Simulation summary

PBE+D3 gives hexagonal (SF₃)(AsF₆) (space group P6₃, no. 173) a net magnetization of 0.00 μ_B/atom.